Simulation summary

SSeTeZn3 (space group Cc) by DFT-LDA => volume per atom 22 Å³ per atom
B20 cobalt monosilicide (space group P213), +3% strain applied along the [111] axis by DFT (PBEsol) => E(ε) − E(0) 9.121 meV/atom, uniaxial tensile stress (negative in compression) 9.029 GPa
Mg4Se2SnTe3 (space group R3m), biaxially strained by -2% in the (0001) plane by DFT (PBEsol) (remark: without LO-TO splitting) => highest phonon wavenumber at q = 0 (without LO–TO splitting) 298 cm-1
AsCa2PRb2 (space group P4mm) by r2SCAN meta-GGA => formation energy from the elements -1.0 eV per atom
AsBInP (space group Pmm2) by DFT (PBEsol) => volume per atom 19 Å³ per atom
CuGaNi (space group Amm2) by HSE06 hybrid DFT => lowest Γ-point phonon frequency excluding acoustic modes (imaginary reported as negative) 63.08 cm-1
Ag8Mo (space group I4/mmm) by DFT (PBEsol) (remark: without LO-TO splitting) => highest phonon wavenumber at q = 0 (without LO–TO splitting) 174 cm-1
Ge2PdPt7 (space group Cm) by SCAN+rVV10 => formation energy from the elements -0.3 eV per atom
RaS2 (space group C2/c), biaxially strained by -0.8% in the (001) plane by optB86b-vdW => calculated bandgap 1.8 eV
Be2STe3Zn2 (space group Pmm2) by DFT (PBEsol) => hole conductivity effective mass (directional harmonic mean) 0.283 m_e, Hill shear modulus 32.74 GPa, Hill-averaged Young's modulus 83.30 GPa, VRH Poisson's ratio 0.272, longitudinal wave velocity of the polycrystalline aggregate 4.499 km s⁻¹
AlInN4Sc2 (space group P4mm) by r2SCAN meta-GGA => calculated bandgap 0.6 eV
Cd2GeSe4 (space group I-42m) by r²SCAN+D3(BJ)-ATM => calculated bandgap 1.8 eV
Au2Ti (space group P4/nmm) by DFT-LDA => formation energy from the elements -0.3 eV per atom
Al4AsPSb2 (space group R3m) by DFT (PBEsol) => volume per atom 25 Å³ per atom
CaLu3 (space group P-6m2) by DFT (PBEsol) (remark: doubtful) => intraband plasma energy for polarisation parallel to the basal plane 2.142 eV
AuBi3In2 (space group Cm) by HSE06 hybrid DFT => near-Fermi-level density of states (DOS, window half-width ≈ 0.2 eV) 0.430 states/eV per atom
CdPb2S3 (space group Immm) by HSE06 hybrid DFT => volume per atom 24 Å³ per atom
Al3GaN6Y2 (space group P-6m2) by HSE06 hybrid DFT => average electron effective mass 0.22 m_e
CdPtW (space group P4/nmm) by WC => near-Fermi-level density of states (DOS, window half-width ≈ 0.2 eV) 0.441 states/eV per atom
GeO8Zr3 (space group P-43m) by HSE06 hybrid DFT (remark: without LO-TO splitting) => highest phonon wavenumber at q = 0 (without LO–TO splitting) 769 cm-1
As3B7P2Sb2 (space group R3m), biaxially strained by +1.2% in the (11-20) plane by HSE06 hybrid DFT => calculated bandgap 0.9 eV
barium carbonate (space group R3m), biaxially strained by +0.5% in the (0001) plane by rev-vdW-DF2 => E(ε) − E(0) 0.184 meV/atom, mean in-plane stress σ∥ (positive = tensile) 0.486 GPa
Cu4LiRh (space group F-43m) by vdW-DF-cx => near-Fermi-level density of states (DOS, window half-width ≈ 0.2 eV) 0.384 states/eV per atom
Ca3GeO8SiSr (space group C2) by HSE06 hybrid DFT => average distance between Sr and its 6 nearest neighbours 2.513 Å, average distance between Ca and its 6 nearest neighbours 2.399 Å
ZrMoSe3Te (space group P3m1), +4.5% shear strain between [1-100] and [0001] by PBEsol+DMFT => highest long-lived on-site d-electron moment in the paramagnetic (PM) phase 0.033 μ_B, largest instantaneous d-shell magnetic moment 1.802 μ_B, QP mass enhancement 1.023
C3Ca3Se (space group Cmmm), +0.5% strain applied along the [010] axis by r2SCAN meta-GGA => lowest Γ-point phonon frequency excluding acoustic modes (imaginary reported as negative) 60.64 cm-1
CuRh2Ta (space group Fm-3m) by r²SCAN+D3(BJ) => near-Fermi-level density of states (DOS, window half-width ≈ 0.2 eV) 0.234 states/eV per atom, average electron speed at the Fermi level 4.922 10⁵ m/s
BGaIn2P3Sb (space group Amm2) by HSE06 hybrid DFT => formation energy from the elements -0.1 eV per atom
GeMgO4Zn2 (space group Pmm2) by DFT (PBEsol) => volume per atom 13 Å³ per atom
CdHgTe8Zn6 (space group P3m1) by r2SCAN meta-GGA (remark: doubtful) => directionally averaged lattice thermal conductivity κL at 300 K 2.628 W/m-K, lattice contribution to the thermal conductivity normal to the c axis at 300 K 3.272 W/m-K, lattice thermal conductivity κL along c at 300 K 1.339 W/m-K, mean κ_lat of the monoisotopic crystal at T = 300 K 2.704 W/m-K
Al2BaGeIn (space group Imm2) by SevenNet-l3i5 (machine-learned potential) => volume per atom 25 Å³ per atom
SrCaTi2N4 (space group P4mm) by DSH => calculated bandgap 2.2 eV